Simulation summary

Zr2Co2FeNi in C2/m, on the lattice of Zr2Co2NiPd by r2SCAN meta-GGA -> lowest optical phonon frequency at Γ (imaginary shown as negative) 90.30 cm⁻¹
Zr2Fe2Al in Immm by EAM (force field) -> lowest optical phonon frequency at Γ (imaginary shown as negative) 65.72 cm⁻¹
Co2MnNiB2 in Fmm2 by DFT (PBEsol) -> lowest optical phonon frequency at Γ (imaginary shown as negative) 119.6 cm⁻¹
AlAsGeSe in P3m1, on the lattice of AlAsSiSe by rVV10 -> lowest optical phonon frequency at Γ (imaginary shown as negative) 58.87 cm⁻¹